DFT results

PBEsol gives N4Nb2TaZr (Pmm2, orthorhombic) a cell volume per atom of 10.7 Å3/atom.
PBE gives Al2LaLuO6 (P4/mmm, tetragonal) a directionally averaged hole effective mass (harmonic mean) of 0.836 mₑ.
r2SCAN predicts that O6ThTi2 (C2/c, monoclinic) (+0.5% uniaxial strain along [010]) has a strain energy of 0.168 meV atom⁻¹ and a uniaxial tensile stress (negative in compression) of 0.889 GPa.
r2SCAN predicts that MoO6Re (P6/mmm, hexagonal) has an enthalpy of formation of -1.85 eV atom⁻¹.
PBE gives AlBN2 (P-4m2, tetragonal) (+2% biaxial strain in the (100) plane, other dimensions held) (remark: doubtful) a directionally averaged hole effective mass (harmonic mean) of 0.717 mₑ.
PBE predicts that Al2CuNi (P4/mmm, tetragonal) (+3% uniaxial strain along [001]) (remark: doubtful) has a strain energy of 1.680 meV atom⁻¹ and a uniaxial tensile stress (negative in compression) of 1.832 GPa.
MACE-MPA-0 (machine-learned potential) gives Cs2SnI6 (Fm-3m) (-0.5% biaxial strain in the (110) plane) a strain energy of 0.111 meV atom⁻¹ and an average of the two in-plane principal stresses (tension taken as positive) of -0.074 GPa.
PET-OMat-S (machine-learned potential) predicts that CN3V4 (Pm-3m, cubic) (at 7.5 GPa) has a cell volume per atom of 8.6 Å3/atom.